Computed values

EAM (force field) run on Ti2MoCu3 in P3m1, #156, at 15 GPa finished: volume = 13 Å³ per atom
PBE run on GaAl4P3As2 in Imm2, +3% biaxial strain in the (001) plane finished: volume = 23 Å³ per atom
TPSS run on CuCo2AlO4 in C2/m, +1.5% biaxial strain in the (001) plane finished: volume = 10 Å³ per atom
rev-vdW-DF2 run on NbPF in P-6m2, #187 finished: volume = 16 Å³ per atom
GFN1-xTB (tight binding) run on ScGa3O6 in Cm, #8 finished: volume = 10 Å³ per atom
PBEsol run on L12 NbRu3 in Pm-3m finished: volume = 14 Å³ per atom
revPBE+D3(BJ) run on Al4Se3S in P3m1, +3% biaxial strain in the (0001) plane finished: volume = 24 Å³ per atom
PBEsol run on Li4NbO4 in I4/m, #87, at 16 GPa finished: volume = 9 Å³ per atom